Calculated properties

Calculations on Bi on Pb's site in Pb2ZrTiO6 (R3m) (site 3a at 0 0 0.5, in the growth that favours it most) with r2SCAN with HSE06 band edges (remark: further charges may be stable) yield a formation energy with Fermi level in mid gap of 0.09 eV.
Calculations on magnesium at the tin position (MgSn) in orthorhombic SnO (Pmn2_1) (in the growth that favours it most) with r2SCAN+rVV10 with HSE06 band edges yield a formation energy with Fermi level in mid gap of 1.33 eV.